Simulation summary

1. CaV2O4 (space group R3m): r2SCAN+U nearest neighbours (V–O) 1.94 Å, nearest neighbours (Ca–O) 2.17 Å